DFT-HSE06 predicts that the (10-10) surface plane of hexagonal Au3Cu2Zn3 (P-62m) (d_slab = 18.1 Å) (remark: doubtful: the k-mesh, or the interpolation on it, may be too coarse) has an E_vac − EF of 4.29 eV.
DFT-PBEsol predicts that the (110) surface of Mg3Sc4Al (P4/mmm) (12.3 Å film) has an E_vac − EF of 3.88 eV.
DFT-r2SCAN gives the (110) surface plane of tetragonal Nb5Te4 (I4/m) (d_slab = 7.3 Å) an E_vac − EF of 3.79 eV.
r2SCAN-L gives the (001) surface of PtPd8Sn2 (Immm) (11.8 Å film) an E_vac − EF of 4.74 eV.
PBEsol+D3(BJ) gives a (001) thin film of Ca4LaSe5 (approximately 15 Å thick, {100} in cubic notation) an E_vac − EF of 2.82 eV.
DFT-HSE06 gives the (101) surface plane of tetragonal Ca4PtAu (P4/mmm) (d_slab = 8.1 Å) an E_vac − EF of 2.81 eV.
DFT-HSE06 gives the (10-10) surface of IrPd2Te6 (P-31m) (18.5 Å film) an E_vac − EF of 4.83 eV.
DFT-r2SCAN gives As substituting for Te (site 4 of 4) in a sheet of ZrTiSe2Te2 (1 in 12) an E_vac − EF of 5.37 eV.
DFT-PBEsol gives the (110) surface plane of rock-salt indium monoarsenide (Fm-3m) (d_slab = 12.0 Å) an E_vac − EF of 4.71 eV. As measured, InAs (F-43m) has a work function of 4.9 eV (single crystal, (110) face, n-type).
DFT (LDA) predicts that the (10-10) surface plane of trigonal Fe7GaAl4 (P-3m1) (d_slab = 3.5 Å) has an E_vac − EF of 4.15 eV.
DFT (LDA) predicts that a neutral Se vacancy in a sheet of Zr2TiSe6 (36 atoms per supercell) (remark: doubtful) has an E_vac − EF of 5.32 eV.
DFT-HSE06 gives the (11-20) surface plane of rhombohedral CoCu (R-3m) (d_slab = 7.4 Å) an E_vac − EF of 4.33 eV.
r2SCAN+rVV10 predicts that the (10-10) surface plane of hexagonal Zr3MnAl3Si2 (P-62m) (d_slab = 11.4 Å) has an E_vac − EF of 3.72 eV.
DFT-PBEsol predicts that the (010) surface plane of orthorhombic Ga (elemental gallium) (Cmcm) (d_slab = 16.0 Å) has an E_vac − EF of 4.37 eV. In experiments on Ga (A11, Cmce), the work function is 4.16 eV (photoelectric).
DFT (LDA) gives the (110) surface of Ag5Al2 (I4/mmm) (8.7 Å film) an E_vac − EF of 4.45 eV.
DFT-HSE06 predicts that the (110) surface of IrPtGe4 (I41/amd) (6.3 Å film) has an E_vac − EF of 4.71 eV.
optPBE-vdW predicts that a neutral S vacancy (next to 1 Ta and 2 W) in a sheet of TaW2SnS8 (36-atom cell) has an E_vac − EF of 5.99 eV.
DFT-r2SCAN predicts that a (001) thin film of NiCuTe (~12 Å thick, indexed on the ordered crystal's axes, outermost Cu replaced by Fe) has an E_vac − EF of 4.10 eV.
HSE03 gives a (100) film of IrB (about 8 Å thick, with Pt for the outermost Ir) an E_vac − EF of 5.16 eV.
DFT-r2SCAN gives the (100) surface plane of tetragonal Hf4RuRh3 (I4/mmm) (d_slab = 11.3 Å) an E_vac − EF of 4.22 eV.
DFT-r2SCAN predicts that a (110) thin film of Mg4AgIn5 (ca. 9 Å thick, outermost indium exchanged for cadmium) has an E_vac − EF of 3.97 eV.
DFT-r2SCAN gives the (11-20) surface plane of trigonal V2Ru (P-3m1) (d_slab = 10.3 Å) an E_vac − EF of 4.52 eV.
r2SCAN+SOC predicts that the (101) surface plane of tetragonal Zr5Mo (P4/mmm) (d_slab = 6.4 Å) has an E_vac − EF of 3.39 eV.
DFT-PBEsol predicts that the (001) surface plane of monoclinic NbIr (P21/m) (d_slab = 9.8 Å) has an E_vac − EF of 4.09 eV.